V2TiMoS8 [Pmm2, #25] / v2-sregTM / magnetic moment 0.09 Bohr magnetons per atom